Q: What does HSE06+D3(BJ) give for the sulfur vacancy with an added nitrogen atom near the interface of amorphous SiO₂ deposited on monolayer MoS₂ (z = 1.5 Å into the MoS₂ monolayer, with z = 0 at interface 1) (remark: one site in one model; shallow levels aren't counted)?
A: The lowest-energy charge state when the Fermi level lies at the monolayer MoS₂ valence-band edge is 1 e and the stable defect charge at EC − EF = 0 in 1L MoS₂ is -1 e.